First-principles data

[ωB97X-D3(BJ)] homogeneous gas-phase protolytic reaction between Ga(OH)F2 and H2O producing Ga(OH)2F and HF: distance between the newly bonded Ga and O atoms in the first product = 1.76 angstrom, Mayer's bond order for the new gallium-oxygen bond in the first-listed product = 1.20, Hirshfeld atomic charge of gallium in product 1 = 0.73 e, r(H–F) for the bond formed in the second product = 0.93 angstrom, MBO(H–F) for the new bond in the second product = 0.97
[B3LYP-D4/C-PCM] first intermediate along the aqueous pathway for HF cleavage of the Ga-O bond of Ga(OH)F(H2O)-OGa(OH)2(H2O) with H3O⁺ present (Ga2O3 cluster), 3 further explicit waters, etchant at 1 mol/L, its parts already together, a path on which the metal first binds the new group; at this point: with the bond whole and a new group other than water on the metal: Ga–O_LG distance (LG: leaving group) = 1.976 angstrom